Calculated properties

- HCOOH adsorbed on the clean Rh(111) surface, coverage 1.01 per nm², intact: vdW-DF2 (remark: at best metastable, as a reacted form is lower in r2SCAN+rVV10) min. d(O–Rh), adsorbate O to surface Rh 2.28 Å